Computed values

rev-vdW-DF2 run on Cu2WCl6 [No. 146] finished: E_form = -0.72 eV per atom
PBEsol run on Mo3Rh [No. 223], +1.5% biaxial strain parallel to (110), zero out-of-plane strain finished: density of states within about 0.2 eV of the Fermi energy = 1.325 states/eV per atom, strain energy E_s = 12.31 meV atom⁻¹, ⟨σ_∥⟩ (tension positive) = 8.749 GPa
RPA@r2SCAN run on TiNi5 [No. 216] finished: E_form = -0.19 eV per atom
r2SCAN run on Hf2TaB6 [No. 191] finished: E_form = -0.95 eV per atom